Computed values

NiCo [P-6m2] | DFT-LDA | computed energy band gap 0.00 eV
AlAg4Cu [Pm] | DFT (PBE) (remark: doubtful) | angle between the a and c axes of the conventional cell 93.57 deg
Sn3S2Se4, nanosheet | revTPSS | ionization potential (IP) 6.17 eV
W3Mo [I4/mmm], Nb substitutional on Mo (NbMo), under +1% of biaxial strain in the (001) plane, 25% Nb | DFT (PBEsol) | density of electronic states g(E) within roughly 0.4 eV on either side of the Fermi level 0.469 states/eV per atom
wurtzite AlN, neutral N vacancy (VN), 48-atom cell | DFT (PBE) | computed largest energy gap near the Fermi level 2.934 eV | computed E_gap (HOMO-LUMO) 0.239 eV; vs observed: undoped AlN (2H, P63mc): band gap = 6.05 eV (direct)
Hf2RuNi [Fm-3m], (110) surface, 11.4 Å film | DFT (PBE) (remark: doubtful) | density of electronic states g(E) within roughly 0.2 eV on either side of the Fermi level 0.739 states/eV per atom
VWO4 [Cmmm] | PET-OMat-S (machine-learned potential) (remark: doubtful: it relaxed to a cell whose proportions differ from the given one's by over 8%) | volume per atom 11.5 A^3/atom
GaIn3P2Sb2 [Fmm2] | PET-MAD-S 1.6 (machine-learned potential) | shear modulus (VRH average) 27.23 GPa | E_VRH 69.99 GPa | highest Γ-point phonon frequency of the simulation cell 304.4 cm⁻¹ | enthalpy of mixing ΔH_mix from the P-4m2 end members In2PSb and Ga2PSb 8.377 meV atom⁻¹ | ν (Hill average) 0.285 | Vickers hardness predicted by an empirical model 4.112 GPa
laitakarite (Bi4Se3), neutral Se vacancy (VSe) (3-fold site), 28-atom cell, Se-rich | MACE-MPA-0+D3(BJ) (machine-learned potential) | ΔE_f 1.83 eV
InS [C2/m], nanosheet, 5 layers | PBE+D3(BJ) | computed energy band gap 1.34 eV; vs observed: bulk InS (orthorhombic, Pnnm): band gap = 2.07 eV (4.2 K)
Zn3Sb2P4 [P-43m] | DFT (PBE) | ΔE_f 0.17 eV per atom
bulk Janus 3R-MoSSe | DFT-LDA | computed E_g^dir 1.673 eV